DFT results

- Ag₆AuCu₃ (C2): DFT (r2SCAN) (remark: doubtful: the k-mesh, or the interpolation on it, may be too coarse) DOS within ~0.4 eV of E_F 0.260 states/eV per atom
- Mg₃Ru₂Y₄(1 1 0) surface (P2/m), film 6.8 angstroms in thickness: hybrid DFT (HSE06) (remark: doubtful: it includes the strain energy of another functional's geometry) surface energy 1.08 J/m²
- Lu5Ga3O (Fmmm), neutral Lu vacancy (4-fold site), 36-atom cell: DFT (r2SCAN) DOS within ~0.4 eV of E_F 0.453 states/eV per atom
- MgVO3 (Cmcm), (010) surface, 5.1 Å film: DFT (r2SCAN) ionisation energy 5.09 eV
- Ni₅Pd₄ (I4/mmm): DFT (r2SCAN) (remark: without LO-TO splitting) highest-frequency Γ mode without LO–TO splitting 255 cm^-1
- Sc3As2 (Pnma), neutral As vacancy (8-fold site), 40-atom cell, As-rich: PET-OMat-S (machine-learned potential) defect formation enthalpy ΔH_f 3.91 eV
- AsGa₂In₅Sb₆ (Cm), neutral vacancy on the Ga sublattice (VGa) (next to 4 Sb), 42 atoms/cell: GAM (remark: doubtful) cell spin magnetic moment 0.970 μ_B, highest spin magnetic moment among all atomic sites 0.105 μ_B
- Ti2Ru (Cmcm): BEEF-vdW DOS within ~0.2 eV of E_F 0.811 states/eV per atom
- CuGeP₃Si (Cm): DFT (r2SCAN) atomic volume 18.5 Å³/atom
- La2NiAu2 (C2/m), (010) surface, 4.0 Å film: AM05 DOS within ~0.2 eV of E_F 0.729 states/eV per atom
- Hf4In2BN (P-3m1), C substituting for B, 1 in 4: hybrid DFT (HSE06) DOS within ~0.4 eV of E_F 0.277 states/eV per atom
- Cu₂Se₃Te(0 1 0) surface (Cc), film 5.7 angstroms in thickness: WC ionisation energy 4.84 eV
- Al₃Hf₂Ti₂ (Cmmm), neutral Hf on the Ti site (HfTi), 28 atoms per supercell, pure elements as reference: mBEEF (remark: doubtful: it includes the strain energy of another functional's geometry) defect formation enthalpy ΔH_f -0.03 eV
- Y3Sc3In2N8 (Pm), neutral Sc interstitial, 32-atom cell, from the pure elements: DFT (r2SCAN) (remark: doubtful) defect formation enthalpy ΔH_f 5.08 eV
- Al₄Ge₂La₂Ni(1 0 1) surface (I4/mmm), film 16.6 angstroms in thickness: hybrid DFT (HSE06) (remark: doubtful: it includes the strain energy of another functional's geometry) surface energy 1.14 J/m²
- Al₄O₇Sr (C2/c), Rb replacing Sr (RbSr), site fraction 1/4: hybrid DFT (HSE06) cell parameter a 13.13 Å, b lattice parameter 9.189 Å, unit cell dimension c 5.535 Å, average distance from the dopant site to its 7 nearest neighbors 2.831 Å, volumetric strain based on volume per atom 2.346 %